Calculated properties

Within rev-vdW-DF2, hexagonal molybdenum rhenium telluride (MoReTe4) [No. 187] (under an applied pressure of 8 GPa) is found to have a density of electronic states g(E) within roughly 0.2 eV on either side of the Fermi level of 0.580 states/eV per atom.
Within DFT-LDA, a sheet of copper bromide (CuBr2) is found to have a density of electronic states g(E) within roughly 0.2 eV on either side of the Fermi level of 1.415 states/eV per atom, a spin polarization ratio near the Fermi energy of -29.31 % and a largest on-site spin moment of 0.257 μ_B.
C40 NbSi2 [No. 181] (ε_[1-100] = +3%, uniaxial) was studied in AM05, where its density of electronic states g(E) within roughly 0.2 eV on either side of the Fermi level equals 0.378 states/eV per atom.
Within DFT-LDA, tetragonal tantalum vanadium sulfide (TaVS5) [No. 107] (under an applied pressure of 2 GPa) is found to have a density of electronic states g(E) within roughly 0.2 eV on either side of the Fermi level of 0.529 states/eV per atom.
Within rev-vdW-DF2, cubic Sc4Se3S [No. 221] (remark: doubtful) is found to have a density of electronic states g(E) within roughly 0.2 eV on either side of the Fermi level of 0.542 states/eV per atom.
A sheet of MoSnSSe3 was studied in DFT (PBE), where its density of electronic states g(E) within roughly 0.2 eV on either side of the Fermi level equals 0.402 states/eV per atom.
Within DFT-LDA, tetragonal intermetallic WMoCuAl5 [No. 123] ((001) in-plane biaxial strain of +1.6%, no out-of-plane cell relaxation) (remark: doubtful) is found to have a density of electronic states g(E) within roughly 0.2 eV on either side of the Fermi level of 0.126 states/eV per atom.
Within DFT (PBEsol), B1 LaSb (remark: doubtful) is found to have a density of electronic states g(E) within roughly 0.2 eV on either side of the Fermi level of 0.153 states/eV per atom.
CdI2-type TiTe2 (ε_[1-100] = +1.2%, uniaxial) was studied in revPBE, where its density of electronic states g(E) within roughly 0.2 eV on either side of the Fermi level equals 0.468 states/eV per atom and its ⟨v_F⟩ equals 4.498 10⁵ m/s.
rhombohedral gallium lead telluride (GaPbTe) [No. 166] was studied in MS2, where its density of electronic states g(E) within roughly 0.2 eV on either side of the Fermi level equals 0.525 states/eV per atom.
tetragonal iron nickel boride (FeNiB2) [No. 119] was studied in r2SCAN meta-GGA, where its density of electronic states g(E) within roughly 0.2 eV on either side of the Fermi level equals 0.462 states/eV per atom, its spin polarization ratio near the Fermi energy equals 14.76 % and its largest on-site spin moment equals 1.630 μ_B.
orthorhombic platinum cobalt silicide (PtCoSi2) [No. 31] was studied in DFT (PBEsol), where its density of electronic states g(E) within roughly 0.2 eV on either side of the Fermi level equals 0.210 states/eV per atom.
Within r2SCAN meta-GGA, AlB2-type NbB2 [No. 191] is found to have a density of electronic states g(E) within roughly 0.2 eV on either side of the Fermi level of 0.334 states/eV per atom and a ⟨v_F⟩ of 8.441 10⁵ m/s.
VSi [Cmmm] was studied in DFT (PBEsol), where its density of electronic states g(E) within roughly 0.2 eV on either side of the Fermi level equals 0.714 states/eV per atom and its ⟨v_F⟩ equals 4.483 10⁵ m/s.
Within DFT-LDA, Fe2CoPt2 [I4mm] is found to have a density of electronic states g(E) within roughly 0.2 eV on either side of the Fermi level of 0.967 states/eV per atom, a spin polarization ratio near the Fermi energy of -37.00 % and a largest on-site spin moment of 2.793 μ_B.
monoclinic ZrRu3Si2Ge2 [No. 6] (constrained to the ZrPt3Si2Ge2 lattice) was studied in r2SCAN meta-GGA, where its density of electronic states g(E) within roughly 0.2 eV on either side of the Fermi level equals 0.543 states/eV per atom.
hexagonal titanium rhenium telluride (TiReTe4) [No. 187] (under an applied pressure of 4 GPa) was studied in r2SCAN meta-GGA, where its density of electronic states g(E) within roughly 0.2 eV on either side of the Fermi level equals 0.704 states/eV per atom.
Within rev-vdW-DF2, trigonal Ge2SbGaTe5 [No. 156] ((0001) in-plane biaxial strain of -2.4%, no out-of-plane cell relaxation) (remark: doubtful) is found to have a density of electronic states g(E) within roughly 0.2 eV on either side of the Fermi level of 0.323 states/eV per atom and a strain energy E_s of 11.06 meV atom⁻¹.
Within r2SCAN meta-GGA, CsCl-type MgAu ((111) biaxial strain, ε = +3%) is found to have a density of electronic states g(E) within roughly 0.2 eV on either side of the Fermi level of 0.274 states/eV per atom, a ⟨v_F⟩ of 13.90 10⁵ m/s, a strain energy E_s of 16.92 meV atom⁻¹ and a mean in-plane stress σ_∥ (positive = tensile) of 4.901 GPa.
Within DFT-LDA, orthorhombic intermetallic TiW6 [No. 69] is found to have a density of electronic states g(E) within roughly 0.2 eV on either side of the Fermi level of 0.630 states/eV per atom.
TiSi [R-3m] (on the lattice of TiAl) was studied in DFT (PBE), where its density of electronic states g(E) within roughly 0.2 eV on either side of the Fermi level equals 0.892 states/eV per atom and its ⟨v_F⟩ equals 3.878 10⁵ m/s.
Within DFT (PBE), tetragonal iron niobium oxide (FeNbO4) [No. 119] (remark: not the ground state; doubtful) is found to have a density of electronic states g(E) within roughly 0.2 eV on either side of the Fermi level of 0.266 states/eV per atom and a spin polarization ratio near the Fermi energy of -30.41 %.
rhombohedral AuAlNBr [No. 160] was studied in PBE+D3(BJ), where its density of electronic states g(E) within roughly 0.2 eV on either side of the Fermi level equals 0.456 states/eV per atom and its ⟨v_F⟩ equals 2.900 10⁵ m/s.
Within SCAN, tetragonal CsO2 [No. 139] ((001) biaxial strain, ε = +2%) is found to have a density of electronic states g(E) within roughly 0.2 eV on either side of the Fermi level of 2.316 states/eV per atom, a ⟨v_F⟩ of 0.913 10⁵ m/s, a strain energy E_s of 2.627 meV atom⁻¹ and a mean in-plane stress σ_∥ (positive = tensile) of 1.105 GPa.
NiTiSb [F-43m] was studied in PW91, where its density of electronic states g(E) within roughly 0.2 eV on either side of the Fermi level equals 1.121 states/eV per atom and its ⟨v_F⟩ equals 2.383 10⁵ m/s.
Within TPSS, monoclinic Ta2CN [No. 12] is found to have a density of electronic states g(E) within roughly 0.2 eV on either side of the Fermi level of 0.305 states/eV per atom.
Within DFT (PBE), ZrTiN2 [P4/mmm] (+1.5% biaxial strain in the (100) plane) is found to have a density of electronic states g(E) within roughly 0.2 eV on either side of the Fermi level of 0.442 states/eV per atom, a ⟨v_F⟩ of 6.924 10⁵ m/s, a strain energy E_s of 7.593 meV atom⁻¹ and a mean in-plane stress σ_∥ (positive = tensile) of 7.378 GPa.
Within DFT (PBEsol), monoclinic Zr6Al2CO [No. 12] ((001) biaxial strain, ε = +1.2%) is found to have a density of electronic states g(E) within roughly 0.2 eV on either side of the Fermi level of 0.636 states/eV per atom, a strain energy E_s of 3.917 meV atom⁻¹ and a mean in-plane stress σ_∥ (positive = tensile) of 3.042 GPa.
TiTaCN [P4/mmm] was studied in WC, where its density of electronic states g(E) within roughly 0.2 eV on either side of the Fermi level equals 0.371 states/eV per atom and its ⟨v_F⟩ equals 7.501 10⁵ m/s.
Within DFT (PBEsol), orthorhombic intermetallic MnCoPdNi [No. 25] ((100) biaxial strain, ε = +2.25%) is found to have a density of electronic states g(E) within roughly 0.2 eV on either side of the Fermi level of 0.801 states/eV per atom, a ⟨v_F⟩ of 2.909 10⁵ m/s, a spin polarization ratio near the Fermi energy of -43.33 %, a largest on-site spin moment of 3.306 μ_B, a strain energy E_s of 14.27 meV atom⁻¹ and a mean in-plane stress σ_∥ (positive = tensile) of 8.040 GPa.
Within DFT (PBE), C15 NbCr2 [Fd-3m] (+3% biaxial strain in the (001) plane) is found to have a density of electronic states g(E) within roughly 0.2 eV on either side of the Fermi level of 1.048 states/eV per atom, a strain energy E_s of 15.60 meV atom⁻¹ and a mean in-plane stress σ_∥ (positive = tensile) of 6.150 GPa.
Within DFT-LDA, rhombohedral Sn2Si3C4Ge [No. 160] ((0001) biaxial strain, ε = -0.5%) is found to have a density of electronic states g(E) within roughly 0.2 eV on either side of the Fermi level of 0.101 states/eV per atom, a strain energy E_s of 0.783 meV atom⁻¹ and a mean in-plane stress σ_∥ (positive = tensile) of -1.764 GPa.